Simulation summary

Sr2PdNiAs4 [Pm], Cd substituting for Pd, 1 in 4
functional: GGA-PBEsol
substitution energy: 1.39 eV

Y8BTe4S3 [R-3m], Se substituting for S, 1 in 6
functional: PET-MAD-S 1.6 (machine-learned potential)
substitution energy: 0.54 eV

Pt-Ni-Al compound PtNi5Al6 [Cmmm]
functional: MS-PBEl
density of states within about 0.4 eV of the Fermi level: 0.425 states/eV per atom

Mg2Cd2ZnS5 (magnesium cadmium zinc sulfide) [Cm]
functional: HSE06
volume: 23.2 Å³ per atom

CdSiAs2 [P-4m2], B substituting for Si, 1 in 8
functional: HSE06
density of states within about 0.4 eV of the Fermi level: 0.223 states/eV per atom

SrCuGaSi2 [I-4m2], (100) surface, 6.4 Å film
functional: MACE-MPA-0 (machine-learned potential)
surface energy: 0.77 J/m²

Ca-Cu-Ni compound Ca8Cu3Ni [Pm]
functional: r²SCAN
mean distance from Ni to its 2 nearest neighbours: 2.426 Å
mean distance from Cu to its 2 nearest neighbours: 2.450 Å

Ti2ZrMoTe8 (titanium zirconium molybdenum telluride) [P2/m], sheet, 1L
functional: rVV10
remark: not the ground state
magnetic moment: 0.11 μB per atom

SnCu2SSe2 [Cmc2_1]
functional: HISS
calculated band gap: 0.82 eV

Ti-Nb compound Ti5Nb [Amm2], (010) surface plane, 9.8 Å thick
functional: BEEF-vdW
density of states within about 0.2 eV of the Fermi level: 1.510 states/eV per atom

Ag-Al compound Ag5Al3 [R3m], (11-20) surface plane, 7.3 Å thick
functional: HSE06
density of states within about 0.2 eV of the Fermi level: 0.266 states/eV per atom

Sn2HgZnTl4S8 [P2]
functional: HSE06
density: 5.741 g/cm³
mean distance to the nearest neighbour: 2.594 Å
lattice constant a: 7.100 Å
lattice constant b: 8.961 Å
lattice constant c: 7.197 Å
β of the conventional cell: 94.90 °

Ba-Mg-Zn compound Ba3Mg4Zn4 [I-42m], neutral V_Zn center, cell size N_atoms = 33
functional: r2SCAN+SOC
density of states within about 0.4 eV of the Fermi level: 0.757 states/eV per atom

Ti-Fe-Rh compound TiFe2Rh, (110) film, ~8 Å thick, outermost Fe replaced by Mn
functional: BLYP
remark: doubtful
density of states within about 0.2 eV of the Fermi level: 0.925 states/eV per atom
spin polarisation near the Fermi level: -32.00 %
largest spin moment on one atom: 3.269 μB

CdBr2 [R-3m], sheet, 2 layers
functional: r2SCAN+D3(BJ)
remark: doubtful
hole mass (harmonic mean over directions): 0.946 m_e

KAsSeO6 [P312], (11-20) surface plane, 4.8 Å thick
functional: HSE06
calculated band gap: 4.77 eV